DFT results

| Formula | Symmetry | Method | Result |
|---|---|---|---|
| orthorhombic NiMnVS4 | Imma, No. 74 | r²SCAN | magnetization 0.40 T; P(EF) 91 % |
| hexagonal La6PtSb2 | P-62m, No. 189 | r2SCAN+rVV10 | magnetization 0.037 T; P(EF) -18 % |
| Hf6In2N | P-3m1 | r²SCAN | magnetization 0.084 T; P(EF) -30 % |
| monoclinic Na3Bi2CrSe6 | C2/m, No. 12 | r2SCAN+rVV10 | magnetization 0.12 T |